Simulation summary

formula & symmetry & system & method & remark & result \\
\hline
Ba3 O5 Pu2 S2 & #63 & - & r2SCAN & - & nearest neighbours (Pu–O) 2.19 Å; nearest neighbours (Ba–O) 2.78 Å; nearest neighbours (Pu–S) 2.78 Å \\
Lu-Fe-Sn compound LuFe6Sn6 & #191 & - & r2SCAN+SOC & - & orbital moments (spins along c, Fe) 0.081 μB; orbital moments (spins along a, Fe) 0.082 μB \\
Ba5Bi2OSe & P4/mmm & electrons & HSE06+SOC & - & Seebeck coefficient at 900 K (doping 1e+18 per cm³) -44 μV/K \\
sodium mercury fluoride (Na3Hg2F8) & #12 & - & r2SCAN & - & field gradient Vzz (Hg) 11.0 ×10²¹ V/m²; field gradient's asymmetry (Hg) 0.53; quadrupole coupling size (Hg) 103 MHz; highest NQR line (Hg) 53.9 MHz \\
Fe-Rh-Zn-Sn compound FeRh4Zn2Sn & #123 & - & r2SCAN+SOC & - & magnetic anisotropy constant -0.30 MJ/m³; magnetic anisotropy energy -0.21 meV per magnetic atom \\
Fe-Pd-Zn compound Fe2Pd6Zn & #69 & - & r2SCAN+SOC & - & orbital moments (spins along a, Fe) 0.040 μB; orbital moments (spins along b, Fe) 0.052 μB \\
monolayer Bi2Se3 on Hf(10-10) & - & - & r2SCAN+rVV10 with HSE06 band edges & the sheet didn't stay whole; this method failed a lab check: a barrier's change between two contacts, against spectra & electron barrier -0.526 eV \\
tetraindium triselenide & #58 & electrons & r2SCAN+SOC & The undoped crystal's own electrons and holes change the coefficient by 10 μV/K or more up to 10¹⁸ per cm³ at 600 K and up to 10¹⁹ at 900 K, and the second set's often at heavier doping and lower temperature too. Those values hang on the gap, and on giving electrons and holes the same relaxation time. r2SCAN usually makes a gap too narrow. HSE06 gives these bands a gap of 0.59 eV & highest power factor over relaxation time (with a coefficient of at least 100 microvolt per K, 900 K) 34 ×10¹⁰ W/(m K² s) \\
CuGaSnSe4 & I-4 & - & r2SCAN+rVV10 & - & rms displacement at 298 K (Cu, c) 0.132 Å; rms displacement at 298 K (Cu, perpendicular to c) 0.130 Å; rms displacement at 298 K (Ga, c) 0.105 Å; rms displacement at 298 K (Ga, perpendicular to c) 0.105 Å; rms displacement at 298 K (Sn, c) 0.095 Å; rms displacement at 298 K (Sn, perpendicular to c) 0.108 Å \\
rhombohedral TlBiS2(10-11)/tetragonal SnO2(100) heterojunction & - & - & r2SCAN+rVV10 with HSE06 band edges & this method missed its lab check & conduction offset (film less substrate) 0.36 eV \\
LiI & Fm-3m & - & HSE06 & - & highest phonon at Γ with LO-TO splitting 275 cm⁻¹; LO phonon at Γ 275 cm⁻¹ \\
Ag-Au-Sn compound Ag3Au2Sn & #70 & 197Au Mössbauer spectrum & r2SCAN & - & quadrupole splitting (Au) 0.43 mm/s; field gradient Vzz (Au) 3.77 ×10²¹ V/m²; field gradient's asymmetry (Au) 0.73 \\
AgRhIO6 & P-31c & - & HSE06 & - & calculated band gap 0.36 eV \\
calcium bismuth fluoride (Ca2BiF) & #14 & interstitial H & DD-RSH-CAM & - & transition level above valence band (+1/-1) 0.59 eV; transition level below conduction band (+1/-1) 1.16 eV \\
calcium copper tin oxide (CaCu3Sn4O12) & #204 & at 300 K & r2SCAN & - & frequency below which heat is carried in 100 nm grains (50%) 81 cm-1; frequency below which heat is carried in 100 nm grains (90%) 283 cm-1 \\
Cs1 O12 Se2 Ta3 & #164 & O self-interstitial, in the growth that favours it most & r2SCAN with HSE06 band edges & further charges may be stable & formation energy with Fermi level at valence band top (charge -2) 6.51 eV \\